DFT results

Q: What does HSE06 on r2SCAN geometries give for an O atom (bonded to 2 In and 2 Ga at 1.88 to 2.39 Å) in amorphous oxide with a metal composition of In:Ga:Zn = 2:2:1 (quenched structure 3, no defects) (remark: such values missed their lab check; a learned potential made the glass)?
A: The ¹⁷O NMR quadrupolar coupling parameter C_Q is 2.72 MHz.

Q: What does PBE0-D3(BJ) on r2SCAN+rVV10 geometries give for one Kr atom in Si44N62H26 supercell representing amorphous SiN:H with 20 at% H (most favorable site in one cell, center to nearest glass atom 2.15 Å before insertion, shortest contact after insertion 2.34 Å for Kr–H) (remark: not checked against measurements; the glass is a bond-switching model)?
A: The solution energy (relative to the free gas, negative if bound) is 0.60 eV.